Calculated properties

1. NbZrNO3 in P21, Hf_Zr, 1 out of 4: DFT (PBEsol) substitutional energy -0.12 eV
2. PdPtTe3Se, two-dimensional structure: rVV10 (remark: doubtful) workfunction 5.37 eV
3. Au2PdMg8 in Immm: DFT-LDA (remark: doubtful: it includes the strain energy of another functional's geometry) heat of formation -0.43 eV per atom
4. GeSi7 in I-42m, Al_Si (site 2 of 3), 1 out of 28: DFT-LDA (remark: doubtful: it includes the strain energy of another functional's geometry) substitutional energy 0.91 eV
5. Pd2P in Fm-3m, (111) surface, 19.6 Å film: r2SCAN+D3(BJ)-ATM γ_surf 1.05 J/m2
6. Ba2SeH2 (10-11) surface in P-3m1, 13.9 Å thick film: HISS computed band gap 2.97 eV
7. NiMnLa2O6 in P21/c: HSEsol largest on-site spin moment 2.817 μ_B; vs lab value: NiMnLa2O6 (double perovskite): ordered moment 3 μB (ceramic, for Mn, neutron diffraction)
8. rutile SnO2, As_O, As doping level: 6.25%: AM05 computed E_LUMO − E_HOMO 0.000 eV